crystal  space group  system  theory  surface energy σ [J/m^2]
barium orthotitanate (Ba2TiO4)  P21/c  (100) slab  r2SCAN  0.67
ThRu2B2(101) slab  Fddd  -  r2SCAN  2.11